Relaxed structures from a DFT study of interstitial Be at the B core of the 30° Shockley partial in BAs (F-43m)

They can include metastable forms and reference structures, such as a clean host or a free molecule. Learned potentials proposed many of the starting structures, and made any amorphous part.

The defect in the dipole's cell (As288B288Be, charge +2), relaxed in r2SCAN:
577
Lattice="18.0959 -16.6167 0.8433 17.1672 16.6167 -0.6945 0 0 13.5337" pbc="T T T"
As 10.555 7.938 -0.257
B 12.526 8.631 -0.171
B 24.258 8.636 -0.211
B 14.577 3.103 -0.057
As 14.528 5.175 -0.112
As 20.397 5.179 -0.092
B 16.483 5.864 -0.091
B 22.335 5.876 -0.137
As 16.467 7.936 -0.102
As 22.318 7.937 -0.147
B 18.422 8.625 -0.1
As 12.555 10.715 -0.131
As 18.429 10.695 -0.074
B 14.53 11.405 -0.086
B 20.38 11.383 -0.095
As 18.506 2.414 -0.02
B 20.44 3.111 -0.046
As 14.584 13.478 -0.008
As 20.406 13.454 -0.04
B 16.558 14.173 0.009
As 16.661 -0.352 0.088
B 12.799 0.33 0.077
B 18.589 0.343 0.067
B 22.647 -2.402 0.226
As 10.906 -0.389 0.152
B 10.94 -2.473 0.256
As 24.697 -5.855 0.386
B 9.052 -5.304 0.402
As 9.054 -3.284 0.397
As 26.678 -3.008 0.428
As 7.091 -5.938 0.499
B 26.663 -5.113 0.499
B 5.179 -2.475 0.608
As 5.229 -0.373 0.742
B 28.686 -2.357 0.799
B 3.346 0.353 0.828
As 34.782 -0.351 0.973
B 32.866 0.358 1.024
As 3.548 2.435 1.008
B 5.553 3.11 1.083
As 28.851 -0.282 1.162
As 5.594 5.189 1.158
B 29.113 3.185 1.296
As 29.139 5.235 1.322
B 7.579 5.852 1.321
B 25.25 5.912 1.443
B 9.561 8.658 1.392
As 9.648 2.362 1.5
As 27.179 2.528 1.488
As 11.565 5.166 1.497
As 23.32 5.196 1.541
As 13.518 7.945 1.543
As 25.239 7.96 1.45
As 21.431 2.424 1.645
B 11.608 3.087 1.565
B 23.356 3.13 1.583
As 17.469 5.175 1.611
B 13.527 5.865 1.557
B 19.416 5.865 1.599
As 19.396 7.932 1.588
B 15.483 8.63 1.583
B 21.343 8.621 1.558
As 15.497 10.705 1.612
As 21.343 10.682 1.577
B 17.46 11.396 1.626
As 8.095 -0.566 1.746
B 21.527 0.353 1.729
As 15.574 2.412 1.662
B 17.517 3.105 1.659
As 17.504 13.469 1.69
B 19.461 14.164 1.679
B 17.754 -13.471 1.845
As 13.747 -0.363 1.804
As 19.596 -0.347 1.76
As 25.392 -0.287 1.753
B 9.905 0.31 1.81
B 15.676 0.341 1.77
As 15.796 -14.168 1.855
As 17.799 -11.4 1.907
B 19.762 -10.712 1.924
As 19.777 -8.637 1.95
B 15.866 -7.944 1.945
As 15.85 -5.877 1.933
B 17.796 -5.184 1.922
As 17.749 -3.113 1.872
B 13.838 -2.434 1.886
B 19.692 -2.418 1.869
B 13.915 -10.698 1.958
As 13.92 -8.636 1.976
B 21.742 -7.949 1.993
As 21.731 -5.871 1.975
B 11.946 -5.212 1.991
B 23.692 -5.168 2.041
As 11.914 -3.145 1.95
As 23.658 -3.089 1.966
B 25.608 -2.349 2.025
As 25.691 -8.665 2.142
B 10.023 -7.982 2.078
As 10.016 -5.933 2.085
B 8.071 -2.572 2.079
As 27.675 -5.857 2.218
B 6.119 -5.255 2.215
B 27.16 0.577 2.177
As 6.131 -3.203 2.251
B 29.657 -5.185 2.38
B 6.349 0.315 2.411
As 29.709 -3.106 2.457
B 31.713 -2.432 2.528
As 2.388 -0.36 2.503
B 0.471 0.353 2.552
As 31.908 -0.348 2.697
B 30.031 0.355 2.779
As 6.556 2.384 2.768
As 30.082 2.458 2.928
B 28.168 5.922 3.036
B 8.578 3.025 3.094
B 26.205 3.29 3.14
As 8.577 5.135 3.058
As 26.206 5.293 3.132
As 10.553 7.948 3.119
B 10.552 5.85 3.152
B 22.341 5.874 3.245
As 22.321 7.936 3.236
B 12.525 8.638 3.218
B 24.266 8.626 3.172
As 12.546 10.723 3.242
As 12.619 2.399 3.306
As 24.322 2.463 3.278
B 14.571 3.103 3.329
B 20.447 3.109 3.335
As 14.524 5.177 3.271
As 20.401 5.178 3.29
B 16.48 5.865 3.293
As 16.465 7.937 3.279
B 18.42 8.626 3.284
As 18.428 10.697 3.307
B 14.52 11.404 3.304
B 20.383 11.386 3.287
As 20.42 13.458 3.34
B 18.61 0.344 3.445
B 24.354 0.374 3.39
As 18.512 2.415 3.362
As 14.569 13.479 3.374
B 16.543 14.172 3.398
As 18.705 -14.174 3.525
B 20.681 -13.477 3.55
As 16.679 -0.351 3.467
As 22.47 -0.332 3.458
B 12.741 0.33 3.482
B 14.851 -13.462 3.574
As 14.881 -11.393 3.629
As 20.733 -11.404 3.617
B 16.832 -10.705 3.609
As 16.842 -8.635 3.633
B 18.796 -7.945 3.637
As 18.781 -5.874 3.624
B 14.869 -5.19 3.626
B 20.734 -5.182 3.645
As 14.826 -3.122 3.579
As 20.688 -3.111 3.587
B 10.927 -2.461 3.644
B 16.76 -2.422 3.552
B 22.632 -2.402 3.609
As 10.809 -0.396 3.557
B 22.71 -10.724 3.679
As 11.005 -8.651 3.745
As 22.729 -8.641 3.701
B 12.945 -7.951 3.68
As 12.931 -5.89 3.671
B 24.703 -7.952 3.797
As 24.706 -5.855 3.762
B 9.028 -5.24 3.791
As 9.016 -3.174 3.79
As 26.696 -3.026 3.794
As 7.09 -5.935 3.883
B 26.678 -5.131 3.851
B 5.208 -2.479 3.989
B 27.225 0.57 3.999
B 28.728 -2.381 4.133
As 5.344 -0.392 4.1
B 3.418 0.343 4.182
As 34.754 -0.352 4.381
As 28.984 -0.31 4.415
B 32.833 0.357 4.431
As 3.561 2.429 4.382
B 5.56 3.104 4.455
As 5.598 5.186 4.535
B 29.132 3.196 4.645
As 27.212 2.519 4.717
As 29.145 5.241 4.696
B 7.582 5.851 4.701
B 9.56 8.66 4.774
As 9.622 2.352 4.889
B 11.594 3.078 4.95
As 11.558 5.161 4.879
As 23.317 5.198 4.933
B 13.524 5.862 4.944
B 25.249 5.915 4.856
As 13.517 7.943 4.923
As 25.239 7.962 4.854
B 21.341 8.619 4.94
As 25.519 -0.271 5.008
As 15.577 2.412 5.041
As 21.426 2.424 5.037
B 17.519 3.105 5.041
B 23.35 3.133 4.973
As 17.47 5.175 4.992
B 19.416 5.865 4.981
As 19.396 7.931 4.97
B 15.483 8.628 4.967
As 15.497 10.702 4.99
As 21.339 10.679 4.961
B 17.461 11.394 5.01
B 15.687 0.341 5.139
B 21.507 0.353 5.135
As 17.508 13.467 5.066
B 19.468 14.163 5.056
As 15.788 -14.169 5.245
B 17.749 -13.471 5.234
As 13.765 -0.362 5.167
As 19.584 -0.347 5.163
B 9.797 0.298 5.247
As 17.796 -11.399 5.292
B 13.918 -10.694 5.337
B 19.76 -10.709 5.309
As 19.777 -8.635 5.333
B 15.867 -7.943 5.329
As 15.849 -5.876 5.319
B 17.795 -5.183 5.307
As 11.918 -3.146 5.326
As 17.747 -3.114 5.258
As 23.67 -3.078 5.338
B 13.841 -2.434 5.264
B 19.688 -2.418 5.255
As 13.921 -8.633 5.36
B 21.743 -7.946 5.375
As 10.018 -5.935 5.449
As 21.735 -5.867 5.356
B 11.948 -5.213 5.368
B 23.698 -5.161 5.412
B 25.63 -2.335 5.369
As 25.691 -8.665 5.521
B 10.024 -7.983 5.451
B 8.044 -2.565 5.547
As 27.671 -5.854 5.586
B 6.114 -5.261 5.602
As 6.117 -3.212 5.65
B 29.648 -5.179 5.765
As 29.695 -3.096 5.833
B 31.693 -2.425 5.917
As 8.036 -0.562 5.913
As 2.419 -0.36 5.863
B 6.235 0.333 5.852
B 0.502 0.353 5.914
As 31.81 -0.335 6.109
B 29.862 0.39 6.192
As 6.53 2.395 6.162
As 30.034 2.471 6.316
As 8.572 5.135 6.442
B 28.174 5.909 6.418
B 8.567 3.029 6.482
B 26.266 3.118 6.51
As 26.241 5.201 6.509
B 10.551 5.844 6.535
As 10.554 7.941 6.494
B 22.335 5.876 6.629
As 22.318 7.937 6.62
B 12.524 8.632 6.604
B 24.258 8.636 6.556
As 12.55 10.719 6.612
B 24.502 0.389 6.73
As 12.629 2.399 6.684
As 18.506 2.414 6.747
As 24.344 2.447 6.651
B 14.577 3.103 6.71
B 20.44 3.111 6.72
As 14.528 5.175 6.653
As 20.397 5.179 6.674
B 16.483 5.864 6.676
As 16.467 7.936 6.662
B 18.421 8.625 6.668
As 18.429 10.695 6.69
B 14.526 11.405 6.687
B 20.38 11.383 6.671
As 14.584 13.479 6.742
As 20.406 13.454 6.726
As 22.551 -0.332 6.817
B 12.799 0.33 6.844
B 18.589 0.343 6.833
B 16.557 14.174 6.774
As 18.716 -14.173 6.903
B 20.69 -13.478 6.927
B 16.755 -2.423 6.937
As 10.906 -0.389 6.919
As 16.66 -0.352 6.854
B 14.828 -13.468 6.961
As 14.873 -11.396 7.013
As 20.736 -11.405 6.997
B 16.827 -10.707 6.994
As 16.841 -8.636 7.017
B 18.796 -7.945 7.02
As 18.783 -5.873 7.007
B 14.864 -5.19 7.01
B 20.74 -5.179 7.027
As 14.821 -3.122 6.964
As 20.693 -3.106 6.967
B 10.94 -2.474 7.023
B 22.644 -2.401 6.982
B 22.713 -10.727 7.06
As 10.998 -8.651 7.129
As 22.73 -8.642 7.082
B 12.942 -7.954 7.064
As 12.925 -5.891 7.055
As 24.698 -5.855 7.14
B 24.704 -7.954 7.177
B 9.052 -5.304 7.168
B 26.662 -5.114 7.21
As 9.054 -3.285 7.164
As 26.672 -3.008 7.167
As 7.091 -5.938 7.266
B 5.179 -2.475 7.375
B 28.681 -2.356 7.506
As 5.229 -0.373 7.509
B 3.346 0.353 7.594
As 34.781 -0.35 7.737
B 32.865 0.359 7.78
As 3.548 2.435 7.774
B 5.554 3.109 7.85
As 28.849 -0.282 7.912
As 5.593 5.188 7.923
B 29.114 3.184 8.061
As 29.139 5.235 8.09
B 7.58 5.847 8.087
B 25.251 5.911 8.211
As 25.239 7.959 8.218
B 9.566 8.631 8.158
As 9.648 2.36 8.266
As 27.18 2.526 8.253
B 11.608 3.085 8.331
B 23.356 3.13 8.348
As 11.565 5.162 8.261
As 23.32 5.196 8.308
B 13.529 5.858 8.326
As 13.523 7.936 8.303
B 21.344 8.62 8.324
As 21.344 10.682 8.343
As 15.574 2.411 8.428
As 21.431 2.424 8.412
B 17.518 3.104 8.426
As 17.47 5.174 8.377
B 19.416 5.865 8.366
As 19.397 7.932 8.354
B 15.486 8.628 8.352
As 15.506 10.703 8.372
B 17.467 11.396 8.393
B 19.464 14.164 8.445
As 8.095 -0.567 8.512
As 19.595 -0.347 8.527
As 25.387 -0.277 8.511
B 15.676 0.34 8.537
B 21.526 0.353 8.493
As 17.507 13.469 8.453
As 15.796 -14.168 8.619
B 17.755 -13.471 8.611
As 17.749 -3.113 8.64
B 19.692 -2.418 8.636
As 13.747 -0.363 8.57
B 9.905 0.309 8.577
As 17.799 -11.4 8.673
B 13.915 -10.698 8.725
B 19.762 -10.711 8.691
As 13.919 -8.636 8.743
As 19.777 -8.637 8.716
B 15.866 -7.944 8.712
As 15.849 -5.877 8.701
As 21.732 -5.871 8.742
B 17.795 -5.184 8.689
As 11.914 -3.146 8.717
As 23.647 -3.088 8.726
B 13.838 -2.434 8.653
B 25.588 -2.338 8.743
B 10.023 -7.982 8.845
B 21.743 -7.949 8.758
B 11.946 -5.212 8.758
B 23.697 -5.166 8.797
B 8.071 -2.572 8.846
As 25.687 -8.669 8.903
As 10.016 -5.933 8.852
As 27.651 -5.885 8.936
B 27.163 0.571 8.939
B 6.12 -5.255 8.981
As 6.131 -3.203 9.018
B 29.659 -5.189 9.146
As 29.735 -3.057 9.158
B 6.349 0.314 9.178
B 31.75 -2.423 9.295
As 2.389 -0.359 9.269
B 0.472 0.354 9.316
As 31.916 -0.34 9.462
B 30.031 0.344 9.537
As 6.556 2.382 9.535
As 30.082 2.455 9.694
As 8.576 5.13 9.824
B 28.168 5.921 9.803
B 8.578 3.022 9.861
B 26.206 3.285 9.906
As 26.207 5.29 9.9
B 10.554 5.836 9.918
As 10.554 7.932 9.882
B 24.266 8.626 9.939
As 24.322 2.463 10.045
As 14.526 5.171 10.038
B 22.342 5.874 10.012
As 16.469 7.935 10.046
As 22.321 7.936 10.003
B 12.525 8.604 9.985
As 12.595 10.688 10.011
As 12.62 2.397 10.072
As 18.513 2.414 10.129
B 14.572 3.099 10.096
B 20.448 3.109 10.102
As 20.402 5.177 10.057
B 16.482 5.863 10.059
B 18.423 8.625 10.05
As 18.434 10.697 10.073
B 14.553 11.414 10.072
B 20.387 11.386 10.053
As 14.584 13.483 10.141
As 20.421 13.458 10.106
As 16.679 -0.351 10.234
As 22.468 -0.332 10.225
B 12.741 0.329 10.249
B 18.611 0.344 10.212
B 24.352 0.373 10.155
B 16.556 14.175 10.164
As 18.706 -14.172 10.291
B 14.851 -13.465 10.34
B 20.683 -13.476 10.317
As 14.826 -3.122 10.346
B 16.76 -2.423 10.319
As 10.809 -0.397 10.324
As 14.881 -11.395 10.395
As 20.734 -11.403 10.384
B 16.832 -10.706 10.376
B 22.712 -10.724 10.446
As 16.841 -8.635 10.4
B 12.944 -7.952 10.447
B 18.796 -7.946 10.404
As 12.931 -5.89 10.438
As 18.781 -5.874 10.391
B 14.869 -5.19 10.393
B 20.736 -5.182 10.412
As 20.687 -3.111 10.355
B 10.927 -2.461 10.411
B 22.633 -2.4 10.376
As 11.004 -8.651 10.512
As 22.729 -8.639 10.467
As 24.697 -5.858 10.532
As 26.647 -2.987 10.548
B 24.71 -7.956 10.564
As 7.09 -5.934 10.65
B 9.028 -5.24 10.558
B 26.682 -5.135 10.608
As 9.015 -3.174 10.557
Be 28.676 -4.429 10.832
B 5.209 -2.479 10.756
B 27.219 0.561 10.763
B 28.732 -2.383 10.894
As 5.345 -0.392 10.867
B 3.418 0.343 10.949
As 34.759 -0.349 11.148
As 3.561 2.429 11.149
As 28.988 -0.303 11.185
B 32.838 0.359 11.198
B 5.56 3.102 11.222
As 5.597 5.184 11.303
B 29.133 3.191 11.412
As 27.213 2.514 11.486
As 29.145 5.238 11.463
B 7.582 5.843 11.47
B 9.567 8.618 11.542
As 11.559 5.157 11.649
B 25.249 5.915 11.623
As 25.239 7.962 11.621
As 9.622 2.351 11.656
B 11.595 3.075 11.717
B 23.35 3.131 11.741
As 23.317 5.197 11.7
B 13.526 5.854 11.709
B 19.416 5.864 11.748
As 13.522 7.932 11.695
As 19.397 7.931 11.737
B 15.487 8.625 11.733
B 21.342 8.619 11.707
As 21.34 10.679 11.729
As 25.515 -0.27 11.778
As 15.578 2.411 11.809
As 21.426 2.424 11.805
B 17.52 3.104 11.808
As 17.471 5.174 11.76
As 15.509 10.7 11.764
B 17.47 11.395 11.775
As 17.512 13.468 11.836
B 19.47 14.164 11.823
As 13.765 -0.363 11.934
As 19.584 -0.347 11.93
B 15.687 0.34 11.907
B 21.507 0.352 11.904
As 15.79 -14.167 12.012
B 17.751 -13.471 12.001
As 17.747 -3.114 12.025
B 13.841 -2.434 12.031
B 19.689 -2.419 12.024
B 9.797 0.297 12.014
As 17.797 -11.399 12.059
B 13.918 -10.696 12.104
B 19.761 -10.709 12.076
As 13.921 -8.634 12.126
As 19.777 -8.634 12.1
B 15.866 -7.944 12.096
B 21.744 -7.946 12.144
As 15.849 -5.877 12.085
As 21.736 -5.867 12.123
B 11.948 -5.213 12.135
B 17.795 -5.184 12.074
As 11.918 -3.146 12.093
As 23.667 -3.077 12.111
B 10.023 -7.983 12.218
As 10.018 -5.935 12.216
B 23.704 -5.16 12.189
B 25.63 -2.335 12.173
As 25.686 -8.673 12.293
B 8.044 -2.565 12.314
As 27.643 -5.899 12.418
B 6.114 -5.261 12.369
As 6.117 -3.212 12.418
B 29.667 -5.182 12.541
As 2.42 -0.36 12.63
B 6.235 0.333 12.619
As 29.725 -3.062 12.663
B 31.73 -2.417 12.685
As 8.035 -0.562 12.68
B 0.503 0.354 12.683
As 31.82 -0.329 12.879
As 6.53 2.395 12.93
B 29.864 0.38 12.973
As 30.033 2.468 13.084
B 8.568 3.028 13.249
As 8.572 5.134 13.213
B 28.174 5.909 13.184
B 26.266 3.117 13.279
As 26.241 5.201 13.275
B 10.551 5.842 13.304
As 24.344 2.445 13.42
B 24.503 0.385 13.51
As 12.629 2.4 13.452
As 22.551 -0.333 13.586
As 18.716 -14.173 13.671
B 14.829 -13.47 13.729
B 20.69 -13.478 13.695
As 14.821 -3.122 13.731
As 20.695 -3.106 13.736
B 16.755 -2.423 13.704
As 14.872 -11.397 13.781
As 20.737 -11.405 13.764
B 16.828 -10.708 13.761
B 22.713 -10.728 13.828
As 16.84 -8.636 13.783
B 12.941 -7.954 13.831
B 18.796 -7.945 13.788
As 12.925 -5.891 13.822
As 18.784 -5.873 13.773
B 14.864 -5.191 13.777
B 20.74 -5.18 13.795
As 10.998 -8.651 13.895
As 22.73 -8.642 13.851
B 24.705 -7.954 13.95
